Computed values

ωB97X-D3(BJ) gives gaseous BCl2(dmp) (name: dichloro(3-dimethylaminopropyl)borane) a carbon–boron–nitrogen angle of 100 degrees, a chlorine–boron–chlorine angle of 110 degrees, a narrowest Cl–B–N angle of 107 degrees and a max. bond angle Cl-B-N of 109 degrees.